Computed values

Compound & Space group & Case & Method & Remark & Result \\
\hline
a free-standing (100) film of 8 cation layers cut from tetragonal (P42/nmc) Hf0.5Zr0.5O2 & - & indexed on a 3.6 × 3.6 × 5.2 Å cell, Hf and Zr in alternate planes, in-plane lattice relaxed, with areas as cut, bare & one-shot HSE06 on r2SCAN+rVV10 orbitals and geometries & not checked against measurements; the film left that phase as it relaxed, and what it became depends on the search; the k-mesh can miss a band edge & ionisation energy (mean of both faces) 7.61 eV; electron affinity (mean of both faces) 1.98 eV; calculated band gap (counting any surface states) 5.6 eV \\
gas-phase reaction TeMe(NEt2) → TeMe + NEt2 & - & - & a collision-limit estimate on r2SCAN-D4//PBE0-D3(BJ) & not checked against measurements; spin-orbit coupling is treated only roughly & log10 of an upper bound on the high-pressure rate constant in s⁻¹ (200 °C) 3.2; log10 of an upper bound on the high-pressure rate constant in s⁻¹ (300 °C) 6.0; log10 of an upper bound on the high-pressure rate constant in s⁻¹ (400 °C) 7.9 \\
gaseous Co(MeCp)⁻ & - & quartet, anion of: (methylcyclopentadienyl)cobalt & ωB97X-D3(BJ) & - & shortest Co-C distance (center to ligand) 2.205 Å; longest Co-C distance (center to ligand) 2.215 Å \\
the reaction H2* + F* → HF* + H* on Si-terminated MnP-type RhSi(011) (axes b < a < c) & - & - & r2SCAN+rVV10//rev-vdW-DF2 & the same calculation in rev-vdW-DF2 missed its lab check; a lower path, on which other bonds change too, may exist & activation barrier from the separately adsorbed reactants 1.56 eV \\
surface decomposition of AlHBr* to AlH* + Br* on the Al termination of Al$_{3}$Ta(110) & - & - & rev-vdW-DF2 & this method puts whole depositions too far uphill & reaction energy (each species adsorbed separately) 0.40 eV \\
amorphous AlOF model & - & reaction Al* + F* + SiH4(g) → AlH* + SiH3F(g) at a top Al atom (originally bonded to 4 F and 2 O), reconstructed surface, 1.39 nm² cell & r2SCAN+rVV10 & not checked against measurements; one site of one small amorphous model & reaction energy of the ligand's uptake 0.85 eV \\
clean Ir(111) surface & - & - & RPBE on r2SCAN+rVV10 geometries & - & work function 5.3 eV \\
bare W(110) & - & reaction MoCl5 → MoCl4* + Cl* at a full inhibitor layer of pentanenitrile (bound by BuCN → C5H8N* + ½ H2; 2.7 per nm²), less one molecule per cell,, 1.48 nm² cell & rev-vdW-DF2//r2SCAN+rVV10 & not checked against measurements; from a constrained structure, not a true saddle & transition-state energy (relative to the separated reactants) -4.56 eV; shift of the transition-state energy by the inhibitor (inhibited less uninhibited surface, each at its best site) 1.58 eV \\
a single Ta adatom on Ru(0001), with a full layer of H in fcc hollows & - & including any reaction with the surface & r2SCAN+rVV10 & this method missed its lab check; it reacts with the surface, and a lower structure may well be missing & binding energy against the free atom (positive if bound) 6.65 eV \\
electron-induced ion-pair dissociation of gaseous AlCl(AsH$_{3}$) into AsH$_{3}$⁺ and AlCl⁻ & - & - & CCSD(T)//ωB97X-D3(BJ) & not checked against measurements & thermochemical threshold energy at 0 K 9.59 eV \\
initially bare RuAl(110), after adsorbing 12.0 Br per nm² & - & reaction Br(g) → Br(surface), 1.00 nm² cell & RPBE//r2SCAN+rVV10 & r2SCAN+rVV10 missed its lab check; a rebuilt layer, which a real surface needn't reach; r2SCAN+rVV10's magnetism here may be an artefact & mean reaction energy (from zero up to this coverage) -2.23 eV \\
reaction CNH2* → CNH* + H* on Si-terminated ZrSi2(021) (axes c < a < b) & - & - & harmonic transition-state theory on r2SCAN+rVV10//rev-vdW-DF2 & the same calculation in rev-vdW-DF2 missed its lab check on barriers & log10 of the forward rate constant in s⁻¹ (200 °C) 6.3; log10 of the forward rate constant in s⁻¹ (300 °C) 7.5; log10 of the forward rate constant in s⁻¹ (400 °C) 8.4; log10 of the backward rate constant in s⁻¹ (300 °C, per site at unit coverages) 3.0 \\
HfO$_{2}$:Y (monoclinic P21/c, 12.5 cat.% Y, compensating V_O at 3.12% of O sites, dopants sequentially filling adjacent cation planes ⊥ polar-phase c axis) & - & no applied stress or strain, modeled with a Hf$_{28}$Y$_{4}$O$_{62}$ cell & r2SCAN+rVV10 & - & mean Born effective charge of Y 3.90 e; mean Born effective charge of Hf 5.09 e; mean Born effective charge of O -2.55 e \\
hexagonal Ti (titanium) & P6$_{3}$/mmc, hexagonal & O interstitial migration, along the fastest axis, almost isotropic, H$_{2}$O and H$_{2}$ partial pressures of 1 bar each, dilute-solution approximation, compound formation neglected & RPBE + harmonic transition-state theory on rescaled r2SCAN geometries and vibrations & the same calculation in r2SCAN missed its lab check on diffusivities; beyond the dilute limit, so only a formal value & log10 of the permeability in atoms/(m s) (100 °C) 33.6; log10 of the permeability in atoms/(m s) (400 °C) 27.8; log10 of the permeability in atoms/(m s) (800 °C) 25.2 \\
[Cu(C$_{2}$H$_{4}$N$_{4}$)(H$_{2}$O)$_{2}$]⁺ dissolved in water & - & T-shaped, singlet, ligand bound by 1 ring N, protonated at ring N; ligand, in any protonation state: 3-amino-1,2,4-triazole & ωB97M-V/SMD//B3LYP-D4 with no outer waters & - & intrinsic atomic orbital charge on Cu 0.72 e; intrinsic atomic orbital charge on the 3-amino-1,2,4-triazole ligand 0.12 e; mean intrinsic atomic orbital charge per water ligand 0.08 e; intrinsic atomic orbital charge on the most positive H 0.442 e \\
P-4m2 phase of Si$_{3}$Ge in which arsenic substitutes for 12.5% of the germanium atoms (1.5×10²¹ dopants per cm³) & - & ordered alloy, periodically repeated neutral dopants, lattice constants fixed at the undoped r2SCAN values, no SOC & HSE06 on r2SCAN geometries & this method missed its lab check & optical effective mass (undoped host with as many electrons in rigid bands) 0.446 m_e; unscreened plasma energy (undoped host with as many electrons in rigid bands) 2.16 eV \\